compound & space group & case & method & remark & result \\
\hline
Nb1 W4 & Fmmm & - & PBEsol & - & a-axis length 3.168 angstrom; b-axis length 4.485 angstrom; length of lattice vector c 22.53 angstrom; density 17.19 g cm⁻³; mean distance to the closest neighbouring atom 2.727 angstrom; shortest interatomic distance 2.723 angstrom \\
C1 Hf1 N1 Nb1 & R3m & point defect $\mathrm{Bi_{Nb}}$, site fraction 1/7 & PBEsol & - & a-axis length 3.206 angstrom; length of lattice vector c 15.69 angstrom; doped-site bond distance d$_{avg}$, averaged over the 6 nearest neighbours 2.378 angstrom; volume change per atom 3.499 % \\
B-tantalum(V) oxide & C2/c & point defect $\mathrm{Va_{O}}$[0] (site 2 of 3), 28-atom supercell & PBEsol & doubtful & total magnetization of the cell 0.286 Bohr magnetons; maximum site-projected spin moment 0.076 Bohr magnetons \\
Nb1 Si6 W2 & Fmmm & (001) surface, 13.7-Å-thick slab & PET-OMAD-S (machine-learned potential) & - & surface energy σ 2.26 J m-2 \\